GGA-PBEsol predicts that the (11-20) surface of AgIn [P3m1] (4.7 Å film) has an electron work function of 4.21 eV.
HSE06@PBE predicts that Pb2MoWO8 (lead molybdenum tungsten oxide) [#82] has a computed widest gap in the density of states around E_F of 4.203 eV and a computed gap between the highest occupied and lowest unoccupied levels of 4.203 eV.